According to r2SCAN+rVV10, YBiO2I2 (P4mm) has a shortest Y–O distance of 2.25 Å, a shortest Bi–O distance of 2.33 Å, a shortest Y–I distance of 3.36 Å and a shortest Bi–I distance of 3.37 Å. According to r2SCAN+rVV10 shifted to the HSE06 gap, the barium lanthanum indium sulfide Ba$_3$LaInS$_6$ (#167) has an index of refraction at 589 nm for light polarized perpendicular to the c-axis of 2.43 and a refractive index at 589 nm for light polarized along c of 2.51. According to r2SCAN+rVV10 shifted to the HSE06 gap, antifluorite (NH$_4$)$_2$ReBr$_6$ has a direct-transition absorption coefficient α(589 nm) of 0.00 per μm and a limiting efficiency of a 0.5-micrometre-thick solar cell based on the direct absorption spectrum of 3.5 %. At the r2SCAN+rVV10 level, the rubidium cerium hafnium sulfide Rb$_3$Ce$_3$HfS$_8$ (#166) shows an average electron effective mass of 0.82 mₑ. According to r²SCAN, intermetallic HfNiCuAl (#187) has a reflectance at a wavelength of 450 nm of 47 %, a reflectance at a wavelength of 550 nm of 46 %, a reflectance at a wavelength of 633 nm of 44 % and a reflectance at a wavelength of 650 nm of 44 %. According to r2SCAN+rVV10, Ba1 Cu1 Gd1 S2 Se1 (#63) has a spacing between the uppermost valence band and the next one of like spin of 0.02 eV. At the r²SCAN level, La3AgO6 (P2/m) shows an EFG V$_{zz}$ (Ag) of 1.53 ×10²¹ V/m² and a η$_Q$(Ag) of 0.18. According to r²SCAN, intermetallic SrAu$_2$In$_5$ (#71) has a single-crystal elastic constant C44 of 22.3 GPa, a single-crystal elastic constant C55 of 13.4 GPa and a single-crystal elastic constant C66 of 25.2 GPa. At the r²SCAN level, V2AuN (R-3m) shows an EFG V$_{zz}$ (V) of 0.11 ×10²¹ V/m², a η$_Q$(V) of 0.00, an abs(C$_Q$) for V of 0.141 MHz, a highest-frequency V NQR line of 0.030 MHz, an EFG V$_{zz}$ (N) of -0.34 ×10²¹ V/m² and a η$_Q$(N) of 0.00. At the r2SCAN shifted to the HSE06 gap level, the zinc rhodium fluoride Zn$_2$RhF$_8$ (#12) shows a long-wavelength limit of the optical refractive index n$_∞$ of 1.76, an ε$_∞$ of 3.09, an index of refraction n for 589 nm light of 1.89, a static electronic birefringence of 0.145, a Δn(589 nm) of 0.169 and a photon energy at which the direct absorption coefficient reaches 1 μm⁻¹ of 2.32 eV. At the r²SCAN level, the magnesium ruthenium boride MgRuB (#63) shows a CIE L* of 66, a redness (a*) of -1, a b* coordinate in CIELAB colour space of -4 and a C*$_{ab}$ of 4. At the r2SCAN+U level, YCrSeO6 (P-31c) shows a modulus of rigidity of 84.2 GPa, a Young modulus of 217 GPa, a lateral contraction ratio ν of 0.29, a volumetric mass density of 5.09 g cm⁻³, an inverse volume compressibility of 167 GPa and a universal anisotropic index of 0.57.